Computed values

GaInP2 (No. 31) by PBE+D3(BJ) => calculated electronic band gap 1.01 eV; vs expt.: GaInP2 (phase not stated): band gap = 1.8 eV
In2Co5TiN2 (No. 139) by PBEsol => calculated electronic band gap 0.00 eV